{"compound": "GaN", "system": "O_i, total magnetic moment 1 μB for q = -1 and 0 μB for q = -2, metastable configuration at q = -1", "method": "HISS", "remark": "one charge is never the lowest (negative U); such values missed their lab check", "emission linewidth at 0 K for hole capture by the -2 charge state [eV]": 0.38}